At the HSE06 (partly with r2SCAN force constants) + T-matrix and Boltzmann transport level, the Au_{Si} defect in 4H-silicon carbide (4H polytype, hexagonal (h) Si site, charge -1, 2 unpaired electrons, no free-carrier scattering, 1e20 defects/cm³, averaged over directions) (remark: the same calculation in r2SCAN missed its lab check on dopants that give free carriers; the defect's scattering is probably a little low; leaves out scattering by the defect's spin or reorientation; from a small supercell, whose images affect the defect strongly; the force constants are rough) shows a relative decrease in lattice thermal conductivity κL at 300 K of 78 % and an additional thermal resistivity at 300 K of 7.6 m K/kW.

According to HSE06 (partly with r2SCAN force constants) + T-matrix and Boltzmann transport, the Fe_{Zn} defect in indium gallium zinc oxide (ZnInGaO4) (R3m) (ordered model, charge +2, 4 unpaired electrons, no free-carrier scattering, 1e20 defects/cm³, averaged over directions) (remark: the same calculation in r2SCAN missed its lab check on dopants that give free carriers; the defect's scattering is probably a little low; leaves out scattering by the defect's spin or reorientation; the real, disordered material conducts heat much less well; probably a little high, from the phonon mesh) has a relative decrease in lattice thermal conductivity κL at 300 K of 18 % and an additional thermal resistivity at 300 K of 8.9 m K/kW.

At the HSE06 (partly with r2SCAN force constants) + T-matrix and Boltzmann transport level, the Ta_{Al} defect in wurtzite aluminum nitride (P6_3mc) (neutral, 2 unpaired electrons, 1e20 defects/cm³, averaged over directions) (remark: the same calculation in r2SCAN missed its lab check; leaves out scattering by the defect's spin or reorientation) shows a relative decrease in lattice thermal conductivity κL at 300 K of 69 % and an additional thermal resistivity at 300 K of 6.6 m K/kW.

At the HSE06 (partly with r2SCAN force constants) + T-matrix and Boltzmann transport level, the Cd_{C} defect in cubic diamond (carbon) (charge -2, no free-carrier scattering, 1e20 defects/cm³) (remark: the same calculation in r2SCAN missed its lab check on dopants that give free carriers; from a small supercell, whose images affect the defect strongly) shows a relative decrease in lattice thermal conductivity κL at 300 K of 81 % and an additional thermal resistivity at 300 K of 1.6 m K/kW.

At the r2SCAN + T-matrix and Boltzmann transport level, H on As's site in zinc-blende GaAs (F-43m) (charge +2, H relaxed off the site, no free-carrier scattering, 1e20 defects/cm³) (remark: this method missed its lab check on dopants that give free carriers; the defect's scattering is probably a little low; rough, as an atom is too loosely held to be harmonic) shows a relative decrease in lattice thermal conductivity κL at 300 K of 67 % and an additional thermal resistivity at 300 K of 48 m K/kW.

According to HSE06 (partly with r2SCAN force constants) + T-matrix and Boltzmann transport, V_In in zinc-blende indium(III) phosphide (F-43m) (charge -3, no free-carrier scattering, 1e20 defects/cm³) (remark: the same calculation in r2SCAN missed its lab check on dopants that give free carriers; the defect's scattering is probably a little low; the change in the bonds probably reaches beyond the atoms calculated; from a small supercell, whose images affect the defect strongly; a lower structure may have been missed; this charge state may not be the stable one) has a relative decrease in lattice thermal conductivity κL at 300 K of 77 % and an additional thermal resistivity at 300 K of 46 m K/kW.

At the HSE06 (partly with r2SCAN force constants) + T-matrix and Boltzmann transport level, the Ca_{Si} defect in beta-silicon nitride (P6_3/m) (charge -2, no free-carrier scattering, 1e20 defects/cm³, averaged over directions) (remark: the same calculation in r2SCAN missed its lab check on dopants that give free carriers; the defect's scattering is probably a little low; this method makes the pure crystal's conductivity far too high; a defect's relative effect may be much too large) shows a relative decrease in lattice thermal conductivity κL at 300 K of 72 %.

According to PBEsol (partly with r2SCAN force constants) + T-matrix and Boltzmann transport, the F_{i} defect in periclase (magnesia) (charge -1, no free-carrier scattering, 1e20 defects/cm³) (remark: the same calculation in r2SCAN missed its lab check on dopants that give free carriers; the defect's scattering is probably a little low; may not be converged in the phonon mesh) has a relative decrease in lattice thermal conductivity κL at 300 K of 34 % and an additional thermal resistivity at 300 K of 9.6 m K/kW.

At the PBEsol (partly with r2SCAN force constants) + T-matrix and Boltzmann transport level, Si on N's site in BN (F-43m) (charge +2, 3 unpaired electrons, no free-carrier scattering, 1e20 defects/cm³) (remark: the same calculation in r2SCAN missed its lab check on dopants that give free carriers; the defect's scattering is probably a little low; leaves out scattering by the defect's spin or reorientation; from a small supercell, whose images affect the defect strongly) shows a relative decrease in lattice thermal conductivity κL at 300 K of 52 % and an additional thermal resistivity at 300 K of 1.2 m K/kW.

According to r2SCAN + T-matrix and Boltzmann transport, Na on Al's site in alpha-Al2O3 (R-3c) (charge -2, no free-carrier scattering, 1e20 defects/cm³, averaged over directions) (remark: this method missed its lab check on dopants that give free carriers; the defect's scattering is probably a little low) has a relative decrease in lattice thermal conductivity κL at 300 K of 14 % and an additional thermal resistivity at 300 K of 4.1 m K/kW.

At the r2SCAN + T-matrix and Boltzmann transport level, Zr on Ga's site in alpha-Ga2O3 (R-3c) (charge +1, no free-carrier scattering, 1e20 defects/cm³, averaged over directions) (remark: this method missed its lab check on dopants that give free carriers; the defect's scattering is probably a little low) shows a relative decrease in lattice thermal conductivity κL at 300 K of 7.6 % and an additional thermal resistivity at 300 K of 5.0 m K/kW.

At the r2SCAN + T-matrix and Boltzmann transport level, C on Ge's site in zinc-blende GeSi (F-43m) (ordered model, neutral, 1e20 defects/cm³) (remark: this method missed its lab check; the real, disordered material conducts heat much less well) shows a relative decrease in lattice thermal conductivity κL at 300 K of 42 % and an additional thermal resistivity at 300 K of 5.6 m K/kW.